When α-In2Se3-type Ga2Se2Te QL, atomic order Se-Ga-Se-Ga-Te (bottom first) (the polar form is the one with its fourfold metal below, in a form with both metals fourfold, on its own relaxed lattice) is calculated with r²SCAN (remark: not checked against measurements; the gap closes away from the polar form, so it's sensitive to the k-mesh), the relative energy (polar phase set to zero) is -67.61 meV per 5-atom cell.